First-principles data

diamond cubic Si (Fd3̄m, No. 227), H interstitial complexed with a substitutional C atom, charge +1, C3v symmetry, local vibrational mode: the highest of 4, mainly a stretch of C-H by HSE06 at r²SCAN's lattice => harmonic vibrational frequency (64-site supercell) 2808 1/cm
pristine (0001) face of beta-Si₃N₄, band of the torsion of CH3 bonded to C (mixed with the torsion of CH3 bonded to N; one mode per cell) at the reacting site after the step Hf(NEtMe)4 → Hf(NEtMe)3* + NEtMe*, 1.5 nm² per periodic cell by r²SCAN+rVV10 (remark: such values missed their lab check in r2SCAN+rVV10; the product may have lower forms; less sure, as it couples to atoms that were held) => wave number (harmonic) 304 1/cm, harmonic wavenumber with deuterium substituted for hydrogen 262 1/cm
alpha-cristobalite SiO₂ (101) surface carrying 4.9 × 10¹⁴ NH₂/cm², band of the symmetric N-H stretch of weakly hydrogen-bonded NH2 bonded to Si (the lower in wavenumber of 2 such; 4 modes per cell) at the reacting site before the step N-H* + HfCl4 → N-HfCl3* + HCl, 1.6 nm² per periodic cell by r²SCAN+rVV10 (remark: such values missed their lab check in r2SCAN+rVV10; one of several forms of this termination) => intensity-weighted band center in the harmonic approximation 3421 1/cm, harmonic wavenumber with deuterium substituted for hydrogen 2484 1/cm
beta-Ga2O3 (C2/m), interstitial H, charge +1, Cs symmetry, local vibrational mode: the 3rd highest of 3, a bend or wag of H across its bond to O by r²SCAN => wave number within the harmonic approximation 1367 1/cm, ω_harm (defect H → D) 987 1/cm, ¹⁸O-labelled mode wavenumber in the harmonic approximation (label replacing one ¹⁶O at 1.06 Å from the H of the defect) 1366 1/cm
hydroxylated m-HfO₂(1̄11) surface (OH coverage: 2.3 nm⁻² terminal, 2.3 nm⁻² bridging), band of the antisymmetric Mo-C stretch of C bonded to Mo and O (mixed with the skeletal bend at Hf bonded to seven O; the higher in wavenumber of 2 such; 2 modes per cell) at the reacting site after the step Mo(CO)6 → Mo(CO)5* + CO, 1.3 nm² per periodic cell by rev-vdW-DF2 (remark: such values missed their lab check in r2SCAN+rVV10; the product may have lower forms) => intensity-weighted band center in the harmonic approximation 439 1/cm
diamond-cubic Ge (Fd-3m), O on Ge's site, at the measured lattice, charge -2, Cs symmetry, local vibrational mode: the 2nd highest of 2 by HSE => ω_harm (64-site cell, 1 k-point) 310 1/cm
4H-SiC (P63mc), Mg on Si's site next to interstitial H, 4H polytype, charge -1, Cs symmetry, local vibrational mode: the highest of 3, mainly a stretch of C-H by r²SCAN (remark: rough, as the stretch pulls hard on its neighbours) => wave number within the harmonic approximation 3131 1/cm, ω_harm (defect H → D) 2288 1/cm, ω_harm (one ¹²C → ¹³C, 1.09 Å from defect H) 3123 1/cm
monoclinic InGaZnO₄ (P2/m, No. 10), H interstitial complexed with N at the O position, Ga and Zn ordered in rows, charge 0, Cs symmetry, local vibrational mode: the 3rd highest of 3, a bend or wag of H across its bond to N by RPBE at r²SCAN's lattice => wave number within the harmonic approximation 908 1/cm